{"formula": "YNi2CuGa4 (10-10)", "sg": "No. 166", "case": "slab thickness = 4.7 Å", "xc": "r²SCAN", "remark": "doubtful: the cells may differ in a second way, such as a distortion that only some of them made, so their differences needn't come from the stated change", "surface energy γ [J m⁻²]": 1.20}
{"formula": "V7Mo2 (100)", "sg": "No. 12", "case": "slab thickness = 17.9 Å", "xc": "r²SCAN", "surface energy γ [J m⁻²]": 3.05}
{"formula": "Ti2Cr2C3N", "sg": "R-3m", "case": "(11-20) surface, 5.9 Å film", "xc": "HISS", "remark": "doubtful: it includes the strain energy of another functional's geometry", "surface energy γ [J m⁻²]": 2.66}
{"formula": "K3LaF6", "sg": "C2/m", "case": "(010) surface, 13.3 Å film", "xc": "r²SCAN", "surface energy γ [J m⁻²]": 0.25}